First-principles data

Ag$_{16}$Hg$_7$PdGe$_8$S$_{32}$ [P1] was studied in r2SCAN, where its volume per atom equals 23 Å³/atom.
Ti$_3$Si [P6$_3$/mmc] was studied in r2SCAN, where its volume per atom equals 15 Å³/atom.